r2SCAN+U run on monoclinic SnFeLaCaO6 (Pc, #7) finished: E_form = -2.69 eV/atom
r²SCAN run on tetragonal MnTi2 (I4/mmm, #139) finished: E_form = -0.06 eV/atom
r²SCAN run on CaFeB14 (Imma) finished: E_form = -0.19 eV/atom
r²SCAN run on CoInSb (F-43m) finished: E_form = 0.03 eV/atom
r2SCAN+rVV10 run on monoclinic Bi3O4F (C2/m, #12) finished: E_form = -1.49 eV/atom
r2SCAN+rVV10 run on FrAuUSe3 (Cmcm) finished: E_form = -1.24 eV/atom
r2SCAN+U+rVV10 run on rhombohedral MnTl2GeCl6 (R-3, #148) finished: E_form = -1.22 eV/atom
r²SCAN run on hexagonal cesium lithium molybdate (CsLiMoO4) (P6_3, #173) finished: E_form = -2.32 eV/atom
r2SCAN+U run on Sr2CoPtO6 (P21/c) finished: E_form = -1.85 eV/atom
r²SCAN run on tetragonal GaCa2Ge2 (P4/mbm, #127) finished: E_form = -0.57 eV/atom
r2SCAN+U+rVV10 run on hexagonal molybdenum triiodide (MoI3) (P6_3/mcm, #193) finished: E_form = -0.47 eV/atom [experiment: MoI3 (phase not stated): formation enthalpy = -113 kJ/mol, or -0.293 eV/atom]
r²SCAN run on hexagonal Sc3C2Sb (P6_3/mmc, #194) finished: E_form = -0.73 eV/atom
r²SCAN run on Mg11Rh2 (I-43m) finished: E_form = -0.24 eV/atom
r²SCAN run on cubic Zn2TiMg (Fm-3m, #225) finished: E_form = -0.12 eV/atom
r2SCAN+rVV10 run on AuSiTe (C2/m) finished: E_form = 0.01 eV/atom
r2SCAN+rVV10 run on tetragonal Bi5Ca8S (I-4, #82) finished: E_form = -1.20 eV/atom